Computed values

DFT (r2SCAN) predicts that Ta2Mo3N5 (space group P-6m2) has a DOS within ~0.2 eV of EF of 0.423 states/eV per atom. WC predicts that Au2ZrAl (space group #123) (remark: doubtful) has a DOS within ~0.2 eV of EF of 0.640 states/eV per atom and a mean Fermi speed of 5.639 10⁵ m/s. rVV10 gives TiSe2 (space group #186) (+0.8% isotropic strain within the (0001) plane) a DOS within ~0.2 eV of EF of 0.363 states/eV per atom, a total energy per atom referenced to zero strain of 1.076 meV per atom and an average in-plane stress (tensile positive) of 0.990 GPa. DFT (r2SCAN) gives Nb3W3Ge2Si (space group P-62m) a DOS within ~0.2 eV of EF of 0.331 states/eV per atom. hybrid DFT (HSE06) predicts that NbPt2 (space group Immm) has a DOS within ~0.2 eV of EF of 0.412 states/eV per atom and a mean Fermi speed of 7.988 10⁵ m/s. DFT (LDA) predicts that MgAg2Al2 (space group #12) (pressurized to 3 GPa) has a DOS within ~0.2 eV of EF of 0.237 states/eV per atom. BEEF-vdW gives ordered SrHf0.5Zr0.5P2 (space group #10) a DOS within ~0.2 eV of EF of 0.122 states/eV per atom. DFT-PBEsol predicts that SnTaF6 (space group Fm-3m) (on the lattice of FeTaF6) has a DOS within ~0.2 eV of EF of 1.463 states/eV per atom.